Compound & Symmetry & Functional & Remark & Hole effective mass (harmonic mean over directions) [m0] \\
\hline
Ca$_{2}$V$_{2}$O$_{7}$ & #12 & LDA & doubtful & 3.025 \\
Cs$_{2}$Rb$_{2}$OAt$_{2}$ & #139 & LDA & doubtful & 1.429 \\
MgBePb$_{2}$P$_{2}$As$_{2}$ & #1 & r²SCAN & doubtful: the gap is so narrow that the bands may be inverted & 0.199 \\
PbZn$_{3}$SSe$_{3}$ & #25 & LDA & doubtful & 0.631 \\